[HSEsol] NaAlS2 [No. 166]: formation energy = -1.35 eV per atom
[HSEsol] CuCdBS3 [No. 9]: formation energy = -0.54 eV per atom
[r2SCAN meta-GGA] NbVS2 [No. 58]: formation energy = -1.07 eV per atom
[r2SCAN+rVV10] FeVReO6 [P-421m]: formation energy = -2.04 eV per atom
[r2SCAN meta-GGA] Zr2RuPtSb2 [R3m]: formation energy = -1.02 eV per atom
[DFT (PBE)] Ni8Zn2Ga3Ge3 [R3]: formation energy = -0.33 eV per atom
[r2SCAN meta-GGA] Pt2SbSe2 [No. 194]: formation energy = -0.35 eV per atom
[r2SCAN meta-GGA] ordered ZnTe0.2Se0.8 [No. 119]: formation energy = -0.78 eV per atom